compound; symmetry; functional; remark; bulk over shear modulus; longitudinal sound speed [km/s]; transverse sound speed [km/s]; mean sound speed [km/s]; Debye temperature [K]; minimum lattice thermal conductivity [W/(m K)]
tetragonal TcK₂CsO₄; I4̄2m, #121; DFT-r2SCAN; -; 4.85; 3.37; 1.35; 1.53; 165; 0.44
rhombohedral ZrHf₄Sc₃N₈; R3̄m, #166; DFT-r2SCAN; metallic, and in good metals electrons carry most of the heat; 1.36; 7.25; 4.42; 4.88; 643; 1.8
KSrHgBi; F-43m; r2SCAN+rVV10; -; 1.44; 2.80; 1.68; 1.86; 172; 0.33
orthorhombic Ag₂SrGeSe₄; I222, #23; r2SCAN+rVV10; -; 2.76; 3.40; 1.68; 1.89; 192; 0.44